DFT results

1. hexagonal U2Co3Ge in P63/mmc, #194: r²SCAN unscreened intraband plasma energy 2.80 eV, smallest principal Drude plasma energy ħω_p 2.09 eV, position of the lowest plasmon resonance 17.31 eV, percentage of solar radiation absorbed by an opaque slab 38 %, visible light transmittance of a 10 nm film 13 %, width of the hyperbolic region 0.00 eV
2. Sc16O15 in R-3m: r²SCAN unscreened intraband plasma energy 3.61 eV, smallest principal Drude plasma energy ħω_p 3.56 eV, position of the lowest plasmon resonance 4.24 eV, width of the transparent region above the plasmon frequency 0.00 eV, localized surface plasmon resonance quality factor −ε1/ε2 at 633 nm 3.7, percentage of solar radiation absorbed by an opaque slab 17 %
3. orthorhombic ScPtAl in Pnma, #62: r²SCAN unscreened intraband plasma energy 3.71 eV, smallest principal Drude plasma energy ħω_p 2.82 eV, position of the lowest plasmon resonance 15.38 eV, localized surface plasmon resonance quality factor −ε1/ε2 at 633 nm 0.02, percentage of solar radiation absorbed by an opaque slab 42 %, visible light transmittance of a 10 nm film 27 %
4. cubic BaPt4In in F-43m, #216: r²SCAN unscreened intraband plasma energy 3.72 eV, position of the lowest plasmon resonance 11.62 eV, percentage of solar radiation absorbed by an opaque slab 43 %, visible light transmittance of a 10 nm film 17 %, mean ε2 over 800–2500 nm (interband only, no Drude term) 33
5. orthorhombic Hf2TiRh5 in Pbam, #55: r²SCAN unscreened intraband plasma energy 3.09 eV, smallest principal Drude plasma energy ħω_p 2.94 eV, position of the lowest plasmon resonance 10.59 eV, percentage of solar radiation absorbed by an opaque slab 44 %, visible light transmittance of a 10 nm film 21 %, width of the hyperbolic region 0.00 eV
6. YbNi5 in P6/mmm: r²SCAN unscreened intraband plasma energy 4.26 eV, smallest principal Drude plasma energy ħω_p 4.06 eV, position of the lowest plasmon resonance 8.07 eV, localized surface plasmon resonance quality factor −ε1/ε2 at 633 nm 0.41, percentage of solar radiation absorbed by an opaque slab 34 %, visible light transmittance of a 10 nm film 24 %
7. Mg5In4 in P63/mcm: r²SCAN unscreened intraband plasma energy 6.72 eV, smallest principal Drude plasma energy ħω_p 6.47 eV, position of the lowest plasmon resonance 11.31 eV, localized surface plasmon resonance quality factor −ε1/ε2 at 633 nm 2.2, percentage of solar radiation absorbed by an opaque slab 12 %, visible light transmittance of a 10 nm film 17 %
8. tetragonal Ba2PdPt4Sn3 in P-4m2, #115: r²SCAN unscreened intraband plasma energy 4.15 eV, smallest principal Drude plasma energy ħω_p 2.65 eV, position of the lowest plasmon resonance 11.56 eV, localized surface plasmon resonance quality factor −ε1/ε2 at 633 nm 0.14, percentage of solar radiation absorbed by an opaque slab 41 %, visible light transmittance of a 10 nm film 34 %
9. cubic SrAg3Co4O12 in Im-3, #204: r2SCAN+U unscreened intraband plasma energy 2.90 eV, percentage of solar radiation absorbed by an opaque slab 62 %, visible light transmittance of a 10 nm film 40 %, mean ε2 over 800–2500 nm (interband only, no Drude term) 11
10. Ta2Si in I4/mcm: r²SCAN unscreened intraband plasma energy 3.65 eV, smallest principal Drude plasma energy ħω_p 3.34 eV, position of the lowest plasmon resonance 21.60 eV, percentage of solar radiation absorbed by an opaque slab 45 %, visible light transmittance of a 10 nm film 20 %, width of the hyperbolic region 0.00 eV
11. orthorhombic Mn2GaAl in Pmmm, #47: r²SCAN unscreened intraband plasma energy 3.59 eV, smallest principal Drude plasma energy ħω_p 2.75 eV, position of the lowest plasmon resonance 16.80 eV, percentage of solar radiation absorbed by an opaque slab 45 %, visible light transmittance of a 10 nm film 28 %, width of the hyperbolic region 0.00 eV
12. orthorhombic LaPt2Si in Cmcm, #63: r²SCAN unscreened intraband plasma energy 4.43 eV, smallest principal Drude plasma energy ħω_p 4.30 eV, position of the lowest plasmon resonance 13.49 eV, localized surface plasmon resonance quality factor −ε1/ε2 at 633 nm 0.01, percentage of solar radiation absorbed by an opaque slab 46 %, visible light transmittance of a 10 nm film 40 %